Computed values

| Formula | Space group | Case | Method | Remark | Result |
|---|---|---|---|---|---|
| AgPt<sub>3</sub>Sr<sub>2</sub>Ge<sub>4</sub> | C222 | In-on-Ge substitution (site 3 of 3), 1/12 substitution | r2SCAN+SOC | - | density of states within about 0.4 eV of the Fermi energy 0.418 states/eV per atom |
| HfBi<sub>2</sub>Cu<sub>2</sub>O<sub>4</sub>SeS | Cmcm | - | r²SCAN | - | mean separation ⟨d⟩ between sulfur and its 4 closest neighbors 2.390 Å |
| AgCuCo<sub>8</sub>W<sub>2</sub>Nb<sub>4</sub> | Fmmm | - | BEEF-vdW | doubtful: it includes the strain energy of another functional's geometry | ΔH<sub>f</sub> 0.1 eV atom⁻¹ |
| KRhTe2 | R3m | - | SevenNet-l3i5 (machine-learned potential) | without LO-TO splitting | top zone-centre optical mode 146 cm^-1 |